According to DFT-r2SCAN, Ac6OsO12 in R-3, #148 has a CBM effective mass of 15.00 m_e.
At the r²SCAN+U+rVV10 level, KAgMoBr6 in C2/c, #15 shows a CBM effective mass of 6.60 m_e.
At the DFT-r2SCAN level, Rb2KRhF6 in I4/m shows a CBM effective mass of 4.30 m_e.
According to r²SCAN+rVV10, BiCuSnSe3 in P2_1/m, #11 has a CBM effective mass of 0.26 m_e.
At the r²SCAN+rVV10 level, KFeSeS in C2, #5 shows a CBM effective mass of 4.50 m_e.
At the r²SCAN+rVV10 level, β-HfNI shows a CBM effective mass of 0.93 m_e.
At the DFT-r2SCAN level, CsSbBrF3 in P-1, #2 shows a CBM effective mass of 1.20 m_e.
At the DFT-r2SCAN level, Ca2AlOsO6 in P21/c shows a CBM effective mass of 1.60 m_e.